Calculated properties

CsK$_{3}$H$_{4}$S$_{4}$ [#160] / DFT-PBEsol / highest zone-centre vibration of the computed cell: 2566 cm⁻¹ / energy of mixing from KHS and CsHS in the R3m structure: 19.42 meV/atom
Li$_{2}$CuVS$_{3}$Se [#8] / DFT-HSE06 / highest zone-centre vibration of the computed cell: 509.0 cm⁻¹ / energy of mixing from Cu3VS3Se and Li3VS3Se in the R3m structure: -3.860 meV/atom
CdI$_{2}$ (cadmium(II) iodide) [#166] / r2SCAN+rVV10 / highest zone-centre vibration of the computed cell: 136.2 cm⁻¹
LiBa$_{2}$CuO$_{4}$ [#123] / DFT-HSE06 / highest zone-centre vibration of the computed cell: 562.6 cm⁻¹
MgCdZn2SeS3 [Cm] / DFT-HSE06 / highest zone-centre vibration of the computed cell: 356.1 cm⁻¹ / energy of mixing from MgCdZn2Se4 and MgCdZn2S4 in the I-42m structure: 4.534 meV/atom
Ba$_{2}$Ca$_{4}$Se$_{5}$S [#5] / DFT-PBEsol / highest zone-centre vibration of the computed cell: 219.1 cm⁻¹ / hole mass (harmonic mean over directions): 0.418 m_e
HfAl2 [P6/mmm] / PET-OMat-S (machine-learned potential) / highest zone-centre vibration of the computed cell: 408.7 cm⁻¹
BaSr$_{5}$Zr$_{6}$O$_{18}$ [#187] / rigid-ion Morse (force field) / highest zone-centre vibration of the computed cell: 993.5 cm⁻¹
ordered Al$_{0.5}$In$_{0.5}$Sb [#115] / DFT-PBEsol / highest zone-centre vibration of the computed cell: 307.4 cm⁻¹ / energy of mixing from InSb and AlSb in the F-43m structure: 7.804 meV/atom
ZnHgO2 [C2/c] / DFT-PBEsol / highest zone-centre vibration of the computed cell: 606.0 cm⁻¹
KCl$_{3}$ (potassium trichloride) [#166] / PET-OMAD-S (machine-learned potential) / highest zone-centre vibration of the computed cell: 271.0 cm⁻¹
rock-salt lutetium monoselenide [#225] / PET-OMat-S (machine-learned potential) / highest zone-centre vibration of the computed cell: 182.1 cm⁻¹